Pd2AuSn [Fm-3m] by PET-MAD-S 1.6 (machine-learned potential) => arithmetic mean of the Voigt and Reuss shear moduli 15.72 GPa, polycrystalline Young's modulus (Hill) 45.26 GPa, single-crystal elastic constant C11 126.4 GPa, single-crystal elastic constant C12 124.6 GPa, single-crystal elastic constant C44 48.19 GPa, ν<sub>VRH</sub> 0.440
Mo<sub>2</sub>Ni<sub>3</sub>Pt<sub>3</sub> [R-3m, rhombohedral], m/n superlattice, m = 1, n = 1 by EAM (force field) => arithmetic mean of the Voigt and Reuss shear moduli 43.04 GPa, polycrystalline Young's modulus (Hill) 119.5 GPa, ν<sub>VRH</sub> 0.388, longitudinal sound speed in the polycrystalline material 4.021 km s⁻¹, aggregate shear-wave velocity V<sub>S</sub> 1.720 km s⁻¹, θ<sub>D</sub> from the mean sound velocity 242.5 K
ZrVPt<sub>4</sub>Ga<sub>2</sub> [P-6m2, hexagonal], m/n superlattice, m = 1, n = 1 by PET-OMat-S (machine-learned potential) => arithmetic mean of the Voigt and Reuss shear moduli 45.25 GPa, polycrystalline Young's modulus (Hill) 125.0 GPa, Γ-point frequency of the computational cell's topmost phonon branch 221.8 cm^-1, ν<sub>VRH</sub> 0.382, longitudinal sound speed in the polycrystalline material 4.246 km s⁻¹, aggregate shear-wave velocity V<sub>S</sub> 1.858 km s⁻¹
CrWB<sub>8</sub> [Pmn2<sub>1</sub>, orthorhombic], m/n superlattice, m = 2, n = 2 by PET-OMat-S (machine-learned potential) => arithmetic mean of the Voigt and Reuss shear moduli 215.3 GPa, polycrystalline Young's modulus (Hill) 506.0 GPa, ν<sub>VRH</sub> 0.175, longitudinal sound speed in the polycrystalline material 9.059 km s⁻¹, aggregate shear-wave velocity V<sub>S</sub> 5.687 km s⁻¹, θ<sub>D</sub> from the mean sound velocity 930.6 K
Pd<sub>4</sub>Au [Immm, orthorhombic] by MACE-MPA-0 (machine-learned potential) => arithmetic mean of the Voigt and Reuss shear moduli 44.31 GPa, polycrystalline Young's modulus (Hill) 120.5 GPa, Γ-point frequency of the computational cell's topmost phonon branch 175.2 cm^-1, ν<sub>VRH</sub> 0.359, longitudinal sound speed in the polycrystalline material 3.957 km s⁻¹, aggregate shear-wave velocity V<sub>S</sub> 1.854 km s⁻¹
galena (PbS) by WC => arithmetic mean of the Voigt and Reuss shear moduli 33.19 GPa, polycrystalline Young's modulus (Hill) 84.66 GPa, single-crystal elastic constant C11 156.3 GPa, single-crystal elastic constant C12 16.15 GPa, single-crystal elastic constant C44 19.07 GPa, ν<sub>VRH</sub> 0.276 [measured: shear modulus = 32.6 GPa (galena, 293 K), Young's modulus = 83.3 GPa (galena, isotropic mean value for mineral), C11 = 127 GPa (galena, single crystal, 298 K), C12 = 29.8 GPa (300 K), C44 = 25 GPa (galena, single crystal, 298 K), Poisson's ratio = 0.28 (rock salt, ultrasonic sound velocity)]
ordered Cr<sub>2</sub>As<sub>0.5</sub>P<sub>0.5</sub> [P4/mmm, tetragonal], m/n superlattice, m = 1, n = 1 by PBEsol (remark: not the ground state) => arithmetic mean of the Voigt and Reuss shear moduli 39.88 GPa, polycrystalline Young's modulus (Hill) 110.8 GPa, ν<sub>VRH</sub> 0.389, longitudinal sound speed in the polycrystalline material 5.912 km s⁻¹, aggregate shear-wave velocity V<sub>S</sub> 2.517 km s⁻¹, θ<sub>D</sub> from the mean sound velocity 353.1 K
Hf4Cr2ZnCd [Pmmm], 1 + 1 superlattice by MACE-MPA-0 (machine-learned potential) => arithmetic mean of the Voigt and Reuss shear moduli 51.00 GPa, polycrystalline Young's modulus (Hill) 132.3 GPa, ν<sub>VRH</sub> 0.297, longitudinal sound speed in the polycrystalline material 3.960 km s⁻¹, aggregate shear-wave velocity V<sub>S</sub> 2.126 km s⁻¹, θ<sub>D</sub> from the mean sound velocity 268.1 K
Ti2Cu3Ag3 [P21/m], 2 + 2 superlattice by EAM (force field) => arithmetic mean of the Voigt and Reuss shear moduli 31.24 GPa, polycrystalline Young's modulus (Hill) 85.86 GPa, ν<sub>VRH</sub> 0.374, longitudinal sound speed in the polycrystalline material 4.384 km s⁻¹, aggregate shear-wave velocity V<sub>S</sub> 1.965 km s⁻¹, θ<sub>D</sub> from the mean sound velocity 263.8 K
AgGaSeS [Pmm2, orthorhombic], m/n superlattice, m = 1, n = 1 by optPBE-vdW => arithmetic mean of the Voigt and Reuss shear moduli 17.00 GPa, polycrystalline Young's modulus (Hill) 46.12 GPa, Γ-point frequency of the computational cell's topmost phonon branch 306.8 cm^-1, ν<sub>VRH</sub> 0.356, longitudinal sound speed in the polycrystalline material 3.919 km s⁻¹, aggregate shear-wave velocity V<sub>S</sub> 1.851 km s⁻¹
ScTiCuAl<sub>3</sub> [P3m1, trigonal], m/n superlattice, m = 1, n = 1 by MACE-MPA-0 (machine-learned potential) => arithmetic mean of the Voigt and Reuss shear moduli 64.86 GPa, polycrystalline Young's modulus (Hill) 156.0 GPa, single-crystal elastic constant C11 200.9 GPa, single-crystal elastic constant C12 53.52 GPa, single-crystal elastic constant C13 46.53 GPa, single-crystal elastic constant C33 118.8 GPa
NiAs-type AlAs [P63/mmc] by GFN1-xTB (tight binding) (remark: doubtful: it relaxed to a cell whose proportions differ from the given one's by over 8%) => arithmetic mean of the Voigt and Reuss shear moduli 26.91 GPa, polycrystalline Young's modulus (Hill) 73.07 GPa, single-crystal elastic constant C11 107.8 GPa, single-crystal elastic constant C12 78.35 GPa, single-crystal elastic constant C13 57.22 GPa, single-crystal elastic constant C33 174.1 GPa [measured: AlAs (F-43m): shear modulus = 44 GPa, Young's modulus = 116 GPa]
CsKBa<sub>2</sub>Sb<sub>2</sub> [P-3m1, trigonal], m/n superlattice, m = 1, n = 1 by PBEsol => arithmetic mean of the Voigt and Reuss shear moduli 15.08 GPa, polycrystalline Young's modulus (Hill) 37.27 GPa, Γ-point frequency of the computational cell's topmost phonon branch 112.0 cm^-1, ν<sub>VRH</sub> 0.235, longitudinal sound speed in the polycrystalline material 2.975 km s⁻¹, aggregate shear-wave velocity V<sub>S</sub> 1.750 km s⁻¹
ZrV<sub>2</sub>Mn [P4/mmm, tetragonal] by MACE-MPA-0 (machine-learned potential) => arithmetic mean of the Voigt and Reuss shear moduli 43.29 GPa, polycrystalline Young's modulus (Hill) 119.3 GPa, single-crystal elastic constant C11 260.5 GPa, single-crystal elastic constant C12 103.5 GPa, single-crystal elastic constant C13 125.5 GPa, single-crystal elastic constant C33 242.8 GPa
Sc<sub>2</sub>Pt<sub>2</sub>Pd<sub>2</sub>ZnCd [P-4m2, tetragonal], m/n superlattice, m = 1, n = 1 by MACE-MPA-0 (machine-learned potential) => arithmetic mean of the Voigt and Reuss shear moduli 50.39 GPa, polycrystalline Young's modulus (Hill) 134.3 GPa, ν<sub>VRH</sub> 0.333, longitudinal sound speed in the polycrystalline material 4.326 km s⁻¹, aggregate shear-wave velocity V<sub>S</sub> 2.166 km s⁻¹, θ<sub>D</sub> from the mean sound velocity 282.3 K
RbKH<sub>2</sub>S<sub>2</sub>O<sub>6</sub> [P-1, triclinic], m/n superlattice, m = 2, n = 2 by MACE-MPA-0+D3(BJ) (machine-learned potential) => arithmetic mean of the Voigt and Reuss shear moduli 12.01 GPa, polycrystalline Young's modulus (Hill) 30.29 GPa, ν<sub>VRH</sub> 0.261, longitudinal sound speed in the polycrystalline material 3.722 km s⁻¹, aggregate shear-wave velocity V<sub>S</sub> 2.117 km s⁻¹, θ<sub>D</sub> from the mean sound velocity 285.4 K
NiPtCu6 [P4/nmm], 2 + 2 superlattice by EAM (force field) => arithmetic mean of the Voigt and Reuss shear moduli 57.63 GPa, polycrystalline Young's modulus (Hill) 152.4 GPa, ν<sub>VRH</sub> 0.322, longitudinal sound speed in the polycrystalline material 4.414 km s⁻¹, aggregate shear-wave velocity V<sub>S</sub> 2.260 km s⁻¹, θ<sub>D</sub> from the mean sound velocity 332.2 K
Zr2Pd4ZnGa [P-3m1], 1 + 1 superlattice by PET-OMAD-S (machine-learned potential) => arithmetic mean of the Voigt and Reuss shear moduli 44.53 GPa, polycrystalline Young's modulus (Hill) 121.3 GPa, Γ-point frequency of the computational cell's topmost phonon branch 220.5 cm^-1, ν<sub>VRH</sub> 0.362, longitudinal sound speed in the polycrystalline material 4.711 km s⁻¹, aggregate shear-wave velocity V<sub>S</sub> 2.193 km s⁻¹
MoWCr10 [Pmmm], 1 + 1 superlattice by SevenNet-0 (machine-learned potential) => arithmetic mean of the Voigt and Reuss shear moduli 30.60 GPa, polycrystalline Young's modulus (Hill) 87.61 GPa, ν<sub>VRH</sub> 0.432, longitudinal sound speed in the polycrystalline material 5.329 km s⁻¹, aggregate shear-wave velocity V<sub>S</sub> 1.849 km s⁻¹, θ<sub>D</sub> from the mean sound velocity 270.6 K
Cs2Cd2PSb [P4mm] by PET-OMat-S (machine-learned potential) => arithmetic mean of the Voigt and Reuss shear moduli 10.85 GPa, polycrystalline Young's modulus (Hill) 26.53 GPa, single-crystal elastic constant C11 39.25 GPa, single-crystal elastic constant C12 9.18 GPa, single-crystal elastic constant C13 9.53 GPa, single-crystal elastic constant C33 17.97 GPa
Zr2Ti2Mn3Rh [P4mm], 2 + 2 superlattice by PET-OMat-S (machine-learned potential) (remark: doubtful: it relaxed to a cell whose proportions differ from the given one's by over 8%) => arithmetic mean of the Voigt and Reuss shear moduli 53.54 GPa, polycrystalline Young's modulus (Hill) 143.3 GPa, Γ-point frequency of the computational cell's topmost phonon branch 291.9 cm^-1, ν<sub>VRH</sub> 0.339, longitudinal sound speed in the polycrystalline material 5.417 km s⁻¹, aggregate shear-wave velocity V<sub>S</sub> 2.676 km s⁻¹
Pt4NiCu3 [P4/mmm] by EAM (force field) => arithmetic mean of the Voigt and Reuss shear moduli 53.48 GPa, polycrystalline Young's modulus (Hill) 147.3 GPa, single-crystal elastic constant C11 250.7 GPa, single-crystal elastic constant C12 176.7 GPa, single-crystal elastic constant C13 181.1 GPa, single-crystal elastic constant C33 220.3 GPa
Cs2SnGeCl2Br4 [Cm], 1 + 1 superlattice by MACE-MPA-0 (machine-learned potential) => arithmetic mean of the Voigt and Reuss shear moduli 6.68 GPa, polycrystalline Young's modulus (Hill) 16.63 GPa, ν<sub>VRH</sub> 0.244, longitudinal sound speed in the polycrystalline material 2.335 km s⁻¹, aggregate shear-wave velocity V<sub>S</sub> 1.359 km s⁻¹, θ<sub>D</sub> from the mean sound velocity 132.5 K
CrTi<sub>2</sub>HfN<sub>4</sub> [Cm, monoclinic] by MACE-MPA-0 (machine-learned potential) => arithmetic mean of the Voigt and Reuss shear moduli 113.9 GPa, polycrystalline Young's modulus (Hill) 291.9 GPa, ν<sub>VRH</sub> 0.281, longitudinal sound speed in the polycrystalline material 6.827 km s⁻¹, aggregate shear-wave velocity V<sub>S</sub> 3.768 km s⁻¹, θ<sub>D</sub> from the mean sound velocity 582.4 K
YBiO<sub>3</sub> [P-3m1, trigonal], m/n superlattice, m = 2, n = 2 by SevenNet-0 (machine-learned potential) => arithmetic mean of the Voigt and Reuss shear moduli 32.03 GPa, polycrystalline Young's modulus (Hill) 88.65 GPa, single-crystal elastic constant C11 199.5 GPa, single-crystal elastic constant C12 129.3 GPa, single-crystal elastic constant C13 93.21 GPa, single-crystal elastic constant C33 145.3 GPa
ScAgCdP<sub>2</sub> [P3m1, trigonal] by PET-OMat-S (machine-learned potential) => arithmetic mean of the Voigt and Reuss shear moduli 40.04 GPa, polycrystalline Young's modulus (Hill) 103.2 GPa, single-crystal elastic constant C11 142.1 GPa, single-crystal elastic constant C12 59.88 GPa, single-crystal elastic constant C13 54.27 GPa, single-crystal elastic constant C33 115.0 GPa
MoNi3Pd4 [P-4m2] by EAM (force field) => arithmetic mean of the Voigt and Reuss shear moduli 36.13 GPa, polycrystalline Young's modulus (Hill) 100.6 GPa, single-crystal elastic constant C11 175.6 GPa, single-crystal elastic constant C12 142.4 GPa, single-crystal elastic constant C13 148.6 GPa, single-crystal elastic constant C33 169.3 GPa
Yb<sub>2</sub>Eu<sub>2</sub>Bi<sub>2</sub>O [I4/mmm, tetragonal], m/n superlattice, m = 1, n = 1 by SevenNet-l3i5 (machine-learned potential) => arithmetic mean of the Voigt and Reuss shear moduli 18.45 GPa, polycrystalline Young's modulus (Hill) 49.17 GPa, single-crystal elastic constant C11 87.30 GPa, single-crystal elastic constant C12 39.19 GPa, single-crystal elastic constant C13 31.92 GPa, single-crystal elastic constant C33 66.36 GPa
FePtMn2Co2Ni2 [Amm2], 1 + 1 superlattice by SevenNet-0 (machine-learned potential) => arithmetic mean of the Voigt and Reuss shear moduli 55.87 GPa, polycrystalline Young's modulus (Hill) 144.1 GPa, Γ-point frequency of the computational cell's topmost phonon branch 247.5 cm^-1, ν<sub>VRH</sub> 0.290, longitudinal sound speed in the polycrystalline material 4.211 km s⁻¹, aggregate shear-wave velocity V<sub>S</sub> 2.291 km s⁻¹
W<sub>6</sub>SnPb [Pm-3, cubic], m/n superlattice, m = 1, n = 1 by PET-OMAD-S (machine-learned potential) => arithmetic mean of the Voigt and Reuss shear moduli 100.1 GPa, polycrystalline Young's modulus (Hill) 264.0 GPa, Γ-point frequency of the computational cell's topmost phonon branch 212.1 cm^-1, ν<sub>VRH</sub> 0.319, longitudinal sound speed in the polycrystalline material 4.616 km s⁻¹, aggregate shear-wave velocity V<sub>S</sub> 2.381 km s⁻¹
YScAu<sub>2</sub>Cd<sub>2</sub> [P4/mmm, tetragonal], m/n superlattice, m = 1, n = 1 by PET-OMat-S (machine-learned potential) => arithmetic mean of the Voigt and Reuss shear moduli 25.88 GPa, polycrystalline Young's modulus (Hill) 69.94 GPa, single-crystal elastic constant C11 94.29 GPa, single-crystal elastic constant C12 76.16 GPa, single-crystal elastic constant C13 60.02 GPa, single-crystal elastic constant C33 125.5 GPa
CaMg<sub>2</sub>Se<sub>3</sub> [P-3m1, trigonal] by PET-OMat-S+D3(BJ) (machine-learned potential) => arithmetic mean of the Voigt and Reuss shear moduli 43.00 GPa, polycrystalline Young's modulus (Hill) 104.7 GPa, single-crystal elastic constant C11 114.8 GPa, single-crystal elastic constant C12 35.81 GPa, single-crystal elastic constant C13 33.72 GPa, single-crystal elastic constant C33 118.3 GPa